Simulation summary

1. ordered Hf0.5Zr0.5O2 (Pc, No. 7), N_i center, total magnetic moment 1 μB for q = -2 and 0 μB for q = -3: r²SCAN (remark: one charge is never the lowest (negative U); the same atoms are lower as another defect; the host also self-traps holes; such energies were too low in their lab check) vertical emission energy if radiative (hole capture at charge -3) 0.74 eV, vertical photoionization energy (hole release from charge -2) 3.60 eV
2. amorphous InGaZnO4 (cooled at 3 K/ps), In atom (bonded to 6 O; 3.48 Å from the defect) at an O vacancy with one H 3.6 Å away (charge -1; as H on metal; the missing O was bonded to 2 In and 1 Zn; the metals nearest to the vacant site are Zn at 1.4 Å, Ga at 1.5 Å, In at 2.4 Å, Zn at 2.9 Å and Zn at 3.5 Å): r²SCAN (remark: not checked against measurements; a learned potential made the glass; metals trap two of the electrons, and in HSE06 such forms are almost never as stable as charge +1; without the cell's charged background, about 0.2 eV higher per unit of positive charge; with the core hole its sign may differ) initial-state In 1s binding-energy shift (relative to its element's mean in the defect-free film) -0.20 eV, initial-state In 1s binding-energy shift (relative to the same atom without the defect) -0.08 eV
3. amorphous oxide with a metal composition of In:Ga:Zn = 5:1:6, O atom (bonded to 1 In, 1 Ga and 2 Zn; 2.71 Å from the defect) at an O vacancy holding one H (charge +1; as H on metal; the missing O was bonded to 2 In and 2 Zn; nearest metals Zn at 2.0 Å, In at 2.1 Å, In at 2.1 Å, Ga at 3.7 Å and Ga at 3.7 Å): LAK on r²SCAN geometries (remark: such values missed their lab check; a learned potential made the glass; includes a lasting rearrangement of the glass) quadrupole coupling C_Q of ¹⁷O -3.54 MHz
4. (Zn, Ge)-codoped w-AlN with Zn on 8.33% and Ge on 8.33% of cation sites, zero stress, one Al40Zn4Ge4N48 SQS supercell, best unconstrained minimum-energy path found for switching 48 f.u.: HSE06 on r²SCAN+rVV10 geometries calculated band gap (at the transition state) 3.93 eV
5. amorphous oxide with a metal composition of In:Ga:Zn = 1:1:2, Zn atom (bonded to 4 O; to 3 O without the defect; 2.48 Å from the defect) at interstitial H (charge -1; as a hydroxyl; nearest metals Zn at 2.4 Å, Zn at 2.5 Å, Zn at 2.5 Å, Ga at 2.5 Å and Zn at 2.9 Å): r²SCAN (remark: not checked against measurements; a learned potential made the glass; it may ionize in a larger cell; metals trap two of the electrons, and in HSE06 such forms are almost never as stable as charge +1; without the cell's charged background, about 0.2 eV higher per unit of positive charge; with the core hole its sign may differ) initial-state Zn 1s binding-energy shift (relative to its element's mean in the defect-free film) 0.07 eV, initial-state Zn 1s binding-energy shift (relative to the same atom without the defect) -0.49 eV
6. 4H-SiC (P63mc), Cl on C's site next to interstitial N, in its lowest form at each charge: r²SCAN (remark: not checked against measurements) lowest principal value of the elastic dipole (positive if it expands the crystal) (charge -1, Fermi level at the valence band top) 11.4 eV, middle principal value of the elastic dipole (positive if it expands the crystal) (charge -1, Fermi level at the valence band top) 14.4 eV, highest principal value of the elastic dipole (positive if it expands the crystal) (charge -1, Fermi level at the valence band top) 50.1 eV
7. metathesis reaction BBr3 + BCl3 → BBr2Cl + BBrCl2 in the gas phase: ωB97M-V//ωB97X-D3(BJ) (remark: not checked against measurements) transition-state enthalpy at 298 K (relative to the separated reactants, singlet path, step 2 of 2) 58.4 kJ/mol
8. the first intermediate in the aqueous cleavage of the Ge-O bond of Ge(OH)3-OGe(OH)3 (a cluster model of GeO2) by HF, 1 further explicit water, etchant at 1 mol/L, associative path; at this point: adduct: B3LYP-D4/C-PCM Ge-O distance (bond to the leaving group) 1.857 Å, Ge-F distance (new bond) 1.881 Å, angle between the new bond and the bond to the leaving group 177 degrees
9. unpassivated GaSb(110) surface, etch step (*Sb)2(*SbH)GaBr → the surface without it + GaBr(g) (GaBr leaving; once the site has reacted with 1 HBr), lateral cell area of 1.58 nm²: r²SCAN+rVV10 (remark: not checked against measurements; it's only for a move to another site) reaction energy (to the adsorbed products, before desorption) 1.09 eV
10. zinc-blende Si0.5Ge0.5 (F-43m, No. 216), Ga_Si–Ga_Si complex, an ordered alloy, charge -1, spin 1/2, about C2v symmetry, nucleus: Si with 4 Ge at 2.39 to 2.41 Å, 4.58 Å from the atom with the most spin, mean of 4 alike: PBEsol on HSE06 geometries (remark: the cell is far too small for this state) net spin on the atom (in its Voronoi cell) 0.005 electrons
11. step in which adsorbed CHCHCHCCH and adsorbed O react to give adsorbed CHCCHCHC and adsorbed OH on Cu(111): harmonic transition-state theory on RPBE//rev-vdW-DF2 log10 of the forward rate constant in s⁻¹ (200 °C, per site at unit coverages) 3.5, log10 of the forward rate constant in s⁻¹ (300 °C, per site at unit coverages) 5.2, log10 of the forward rate constant in s⁻¹ (400 °C, per site at unit coverages) 6.3, log10 of the backward rate constant in s⁻¹ (300 °C, per site at unit coverages) 4.5
12. OH-terminated α-cristobalite SiO2(101), 4.9 single SiOH/nm², reaction O-VO(OiPr)2* → O-VHO(OiPr)* + Me2C=O (β-hydride elimination; following O-H* + VO(OiPr)3 → O-VO(OiPr)2* + iPrOH; the grafted V is bonded to one O of the surface), 1.63 nm² slab cell: r²SCAN+rVV10 (remark: not checked against measurements) reaction energy (to the separated products) 2.62 eV, reaction energy (to the separated products, at the best site found) 2.45 eV, reaction energy (to the adsorbed products, before desorption) 1.68 eV, desorption energy of the gaseous product 0.94 eV
13. interstitial O near the interface of Al2SiO5 on GaN(0001), 1.3 Å into the GaN from interface 2, the N face, (000-1), of GaN against Al2SiO5, bonded to 4 Ga at charge +2, bonded to 3 Ga at charge -2, Fermi level at the VBM of GaN, against O2 molecules: HSE (remark: one site in one model; includes a wider rearrangement of the stack; not checked against measurements) formation energy (charge -1) 3.55 eV, formation energy (charge -2) 5.95 eV
14. boron monoarsenide (F-43m, No. 216), [110] compression with full transverse and shear relaxation: GGA-PBEsol true compressive stress (at 0.8% compressive strain) 2.50 GPa, true compressive stress (at 2% compressive strain) 6.53 GPa, true compressive stress (at 4% compressive strain) 13.8 GPa, true compressive stress (at 6% compressive strain) 22.0 GPa, true compressive stress (at 8% compressive strain) 31.1 GPa, true compressive stress (at 10% compressive strain) 40.7 GPa
15. amorphous HfO2 with 6.7 OH per nm², band of the Hf-O stretch of OH bonded to two Hf (the higher in wavenumber of 2 such; 2 modes per cell) at the reacting site after the step O-HfCl3* + H2O → O-HfCl2(OH)* + HCl (earlier: HfCl4 binds at O-H and loses Cl as HCl), 1.2 nm² cell: rev-vdW-DF2 (remark: such values missed their lab check in r2SCAN+rVV10; one small patch, and a learned potential made the glass; the product may have lower forms; less sure, as it couples to atoms that were held) harmonic wavenumber (intensity-weighted mean) 511 cm-1
16. amorphous In-Zn oxide (In:Zn = 1:2), O atom (bonded to 3 In and 1 Zn at 1.98 to 2.18 Å), defect-free, quenched sample 3: HSE06 on r²SCAN geometries (remark: such values missed their lab check; a learned potential made the glass) quadrupole coupling C_Q of ¹⁷O -1.96 MHz